Tantalum on a gold site at a coherent twin boundary (CTB) on (111) in gold (#225) was studied in PBEsol on r2SCAN geometries (remark: not checked against measurements), where its E_seg at the site nearest the fault plane, negative for binding equals 0.073 eV and its segregation energy at the lowest-energy site near the fault (negative = bound) equals 0.022 eV.

The reaction Sc(C2H5)* + 2 F* → Sc vacancy + ScF2(C2H5)(g) at a top Sc atom (originally bonded to 5 F) on ScF3(100), fivefold site (1.62 nm^2 surface supercell) was studied in r2SCAN+rVV10 (remark: not checked against measurements; the vacancy's form may be peculiar to r2SCAN+rVV10), where its energy required for desorption of the etch product equals 5.02 eV.

a free-standing HfO2 slab (parent phase: cubic Fm-3m, orientation: (110), cation layers: 8) (2 H2O adsorbed on each surface per 36 Å² cell) was studied in PBEsol on r2SCAN+rVV10 geometries (remark: not checked against measurements; the film left that phase as it relaxed, and what it became depends on the search; sensitive to the arrangement of H), where its absolute electrostatic potential energy difference between the vacuum regions on either side of the slab equals 0.01 eV.

the fourth intermediate in the aqueous cleavage of the Si-N bond of Si(CH3)(NH2)2-NHSiH3 (a cluster model of SiCN) by H3PO4 (3 further explicit waters, etchant at 1 mol/L, associative path; at this point: adduct) was studied in ωB97M-V/SMD//B3LYP-D4, where its Wiberg bond index of the Si–N bond to the leaving group equals 0.41, its IAO charge on the central Si atom equals 1.67 e, its IAO charge on the leaving N equals -0.93 e and its WBI of the newly formed Si–O bond equals 0.65.

Within r2SCAN+rVV10, initially bare anatase TiO2(101), after replacing 2.6 O per nm² by S (1.16 nm^2 surface supercell) is found to have a mean net atomic charge (Bader) of added S with 2 Ti neighbours of -0.84 e and an average S–Ti bond length of added S bonded to 2 Ti of 2.306 Å.

An O atom (bonded to 2 In and 2 Zn; 3.10 Å from the defect) at interstitial H (charge -1; as H on metal; nearest metals In at 1.7 Å, Ga at 2.6 Å, Zn at 2.7 Å, Ga at 2.8 Å and Zn at 3.1 Å) in amorphous In-Ga-Zn oxide (In:Ga:Zn = 2:1:3) was studied in r2SCAN (remark: such values missed their lab check; a learned potential made the glass; usually not the lowest form at this charge; includes a lasting rearrangement of the glass), where its ¹⁷O quadrupolar coupling constant C_Q equals 2.44 MHz and its asymmetry parameter of the nuclear quadrupole interaction equals 0.88.

gaseous AlMe2F (name: fluorodimethylaluminium) was studied in ωB97M-V//ωB97X-D3(BJ) (remark: the ion is at best metastable), where its r_rms of the extra electron's orbital in the relaxed anion equals 2.5 Å.

A nearest-neighbor Cu_i–Al_Si pair in diamond cubic silicon (charge 0, C3v symmetry, atom: the defect's Al, with 4 Si and 1 Cu as neighbours) was studied in HSE06 at r2SCAN's lattice, where its Einstein frequency along the stiffest axis (all other atoms fixed, 64-site supercell, single k-point) equals 442 cm^-1.

the transition state in the aqueous cleavage of the B-F bond of [BF3-F]⁻ by water (3 further explicit waters, in pure water, direct path with no adduct; at this point: B-O forms and B-F breaks) was studied in ωB97M-V/SMD//B3LYP-D4, where its Wiberg bond index of the B–F bond to the leaving group equals 0.12, its IAO charge on the central B atom equals 1.14 e, its IAO charge on the leaving F equals -0.65 e and its WBI of the forming B–O bond equals 0.18.

Within LDA on r2SCAN+rVV10 geometries, a zero-bias MIM junction of FE Hf0.5Zr0.5O2(001) (Pca2_1) with W(110) on both sides (8 cation planes thick, ordered alloy, bcc W strained to fit the film, abrupt single-domain model, polarization counted from cubic fluorite, with 1/2 O removed for each outermost cation at its top interface, polarized away from the top interface) (remark: not checked against measurements; includes any change in the interface's reconstruction) is found to have a relative formation energy ΔEf (stoichiometric interface as zero, O2 reservoir at 0 K, uncorrected) of 4.69 eV per O removed.

CH3C* → CH2C* + H* on Ni/Si-terminated NiSi(111) was studied in harmonic transition-state theory on rev-vdW-DF2 (remark: this method missed its lab check on barriers), where its log10(kf/s⁻¹) at 200 °C equals 4.4, its log10(kf/s⁻¹) at 300 °C equals 5.8, its log10(kf/s⁻¹) at 400 °C equals 6.8 and its log10(k_rev/s⁻¹) at 300 °C, per site at unit coverages equals 3.6.

Within ωB97M-V//PBE0-D3(BJ), the gas-phase reaction Ca(dmap)2 + H2O → Ca(OH)(dmap) + Hdmap (dmap: 1-dimethylamino-2-propoxo) (remark: not checked against measurements) is found to have a 298 K reaction enthalpy of 47.6 kJ/mol, a Gibbs free energy change of the reaction at 298 K and 1 bar of 35 kJ/mol, a Gibbs free energy change of the reaction at 500 K and 1 bar of 24 kJ/mol and a Gibbs free energy change of the reaction at 700 K and 1 bar of 14 kJ/mol.

Within HSE06 on r2SCAN geometries, an extra magnesium atom in a bond-switched, ordinary-density glassy SiO2 model (midgap Fermi level) (remark: not checked against measurements; the glass is a bond-switching model) is found to have a lowest-energy charge state of 2 e.

Within LAK on r2SCAN geometries, an In atom (bonded to 5 O; 3.77 Å from the defect) at an O vacancy (charge +2; the missing O was bonded to 1 In, 1 Ga and 1 Zn; nearest metals In at 2.4 Å, Zn at 2.5 Å, Ga at 3.0 Å, Ga at 3.4 Å and Zn at 3.8 Å) in a-InGaZnO4 (low density, 4.75 g/cc) (remark: such values missed their lab check, which had only other elements; a learned potential made the glass; includes a lasting rearrangement of the glass) is found to have a ¹¹⁵In C_Q of 327 MHz.

The reaction O-H* + HfCl4 → O-HfCl3* + HCl at a full inhibitor layer of 3-hexyne (bound by hexyne + H* → C6H11*; 2.7 per nm²) on a-MoO3 with 4.1 OH/nm² (Mo native oxide model) (in-plane cell area 1.46 nm², pressure of the gas 10 Pa) was studied in transition-state theory on HSE06-D3(BJ)//r2SCAN+rVV10 (remark: not checked against measurements; from a constrained structure, not a true saddle; one patch of a glass that a learned potential made; the products lie above the transition state; with estimated vibrations), where its log10(r_net / s⁻¹) per site at 150 °C, competing reactions neglected equals -3.3, its log10(r_net / s⁻¹) per site at 250 °C, competing reactions neglected equals -2.2 and its log10(r_net / s⁻¹) per site at 350 °C, competing reactions neglected equals -1.4.

The reaction SiHCl* → Si* + HCl(g) (elimination from an adsorbed fragment; the group's Cl leaves with one of its own H atoms) bridging the two atoms of one dimer (Ge and Ge) on (001)-(2×1) surface of Si with a Ge surface layer one atom thick, clean away from the reaction site (periodic surface cell, 2.36 nm²) was studied in HSE06-D3(BJ)//r2SCAN+rVV10 (remark: not checked against measurements), where its reaction energy ΔEr to the isolated products equals 2.27 eV, its surface reaction energy excluding product desorption equals 1.89 eV and its energy cost of desorbing the gaseous product from the surface equals 0.38 eV.

the aqueous etch step in which water, assisted by NH3, cleaves the Si-Si bond of the Si cluster model Si(OH)3-SiH3 (associative pathway, 3 additional explicit waters, etchant concentration 1 mol/L) was studied in ωB97M-V/C-PCM//B3LYP-D4 (remark: this method missed its lab check), where its ΔG(separated reactants → product complex) at 25 °C equals -88.1 kJ/mol.

Vac_Ge in hexagonal germanium dioxide (q = -2) was studied in r2SCAN, where its Bader partial charge q on one oxygen atom lying 4.2 Å from the defect center equals -1.23 e, its mean Bader charge on 2 O atoms at 4.5 Å from the defect centre equals -1.27 e, its Bader partial charge q on one oxygen atom lying 5.9 Å from the defect center equals -1.25 e and its Bader partial charge q on one oxygen atom lying 6.0 Å from the defect center equals -1.26 e.

Within PBE0-D3(BJ)//ωB97X-D3(BJ), the gas-phase electron–SnCl3I collision process yielding the SnCl2I⁺ fragment ion, a neutral Cl atom and 2 free electrons (remark: not checked against measurements) is found to have a 0 K thermochemical threshold energy of 11.72 eV.

Within ωB97M-V//ωB97X-D3(BJ), the reactant complex of the gas-phase oxidative addition Ir(acac)(CO) + H2 → IrH2(acac)(CO) (singlet; acac: acetylacetonate) (remark: not checked against measurements) is found to have an enthalpy minus the summed enthalpies of the isolated reactants, all at 298 K of -1.6 kJ/mol.

Within HSE06, monoclinic (P21/c) ZrO2 with Ba on 9.38% of the cation sites and compensating vacancies on 4.69% of the O sites (stress-free, one quasi-random Zr29Ba3O61 cell) is found to have a mean static k value at fixed strain of 20.7, a minimum principal static dielectric constant (clamped, constant strain) of 17.7, an intermediate principal static dielectric constant at constant strain of 22.0 and a maximum principal value of the clamped static dielectric tensor (constant strain) of 22.3.

The migration of a lattice Cu atom into a neighboring V_Cu site in copper (#225) (migration path of 2.53 Å, initial-to-final site vector (0, 0.5, 0.5) in crystal coordinates) was studied in LAK + a wind-force scattering model (remark: the same calculation in r2SCAN missed its lab check), where its wind effective valence times resistivity, K, with the current parallel to the atomic jump (negative sign for a wind force along the electron flow) equals -59 μΩ-cm.

the reaction CHC* → C2* + H* on Si-terminated tetragonal WSi2(112) was studied in r2SCAN+rVV10//rev-vdW-DF2 (remark: the same calculation in rev-vdW-DF2 missed its lab check; a much lower path may exist), where its activation energy from the adsorbed reactant equals 1.91 eV.

the gas-phase reaction CuCl(SMe2) → CuCl + Me2S was studied in a collision-limit estimate on ωB97M-V//PBE0-D3(BJ) (remark: not checked against measurements), where its maximum possible log10 k∞ at 200 °C, k∞ in s⁻¹ equals -0.6, its maximum possible log10 k∞ at 300 °C, k∞ in s⁻¹ equals 2.5 and its maximum possible log10 k∞ at 400 °C, k∞ in s⁻¹ equals 4.7.

Within r2SCAN with HSE06 band edges, Ta on Zr's site in HfZrO4 (P21) (an ordered alloy) (remark: this method missed its lab check) is found to have a max. stable charge state q of 1 e and a lowest stable charge state of -1 e.

Within optB88-vdW//rev-vdW-DF2, the reaction Al(CH3)* → Al* + CH3* on Al-terminated θ-CuAl2(001) (remark: this method puts whole depositions too far uphill) is found to have a reaction energy relative to isolated adsorbed species, without coadsorbate interactions of -0.23 eV.

Within ωB97M-V//ωB97X-D3(BJ), the Ru(CO)(NH3)⁻ + CO channel of dissociative attachment to Ru(CO)2(NH3) in the gas phase (remark: not checked against measurements) is found to have a 0 K thermochemical threshold energy of 1.12 eV.

Within HISS, an interstitial C atom close to the interface between SiO2 and 4H-SiC(11-20) (0.9 Å into the 4H-SiC from interface 1, bonded to 1 C + 2 Si at charge +2, bonded to 1 C + 3 Si at charge -2, Fermi level at the VBM of 4H-SiC, against graphite) (remark: one site in one model; a lower state of another sort isn't counted; not checked against measurements) is found to have a formation energy (q = -1) of 7.10 eV.

Within HSE06, oxygen interstitial (O_i) in amorphous In-Zn oxide with In:Zn = 5:1 (at a site where it rests at charge 0 as a peroxide ion, with O bonded to In at 2.31 Å, In at 2.36 Å, In at 2.42 Å, and O bonded to Zn at 2.06 Å, In at 2.20 Å, In at 2.39 Å, Fermi level at the conduction band minimum, against ½O2) (remark: a learned potential made the glass; not checked against measurements, and a related check on crystals missed; one site in one model) is found to have a defect formation energy, q = 0 of 0.45 eV and a defect formation energy, q = -2 of -0.17 eV.

Within HSE06, Ta_Si in 3C-silicon carbide (#216) (lowest formation energy configuration for each q) (remark: not checked against measurements) is found to have an isotropic elastic dipole in charge state +1 with the Fermi level at the VBM (positive for lattice expansion) of 10.7 eV.

the reaction Ru(CH3)Cp(CO)2* → RuCp(CO)2* + CH3* on Ru(0001) was studied in rev-vdW-DF2 (remark: this method missed its lab check; it probably has a faster way to split), where its activation energy from the adsorbed reactant equals 0.43 eV and its ETS − E(gas-phase reactant) equals -2.40 eV.

Within HISS, a regular Si-Si bond with added 2 F near the interface of nitrided SiO2 on Si(001) (located in Si, interface 1 at a distance of 1.2 Å) (remark: one site in one model; shallow levels aren't counted) is found to have a thermodynamically stable charge state across the entire band gap of Si of 0.00 e.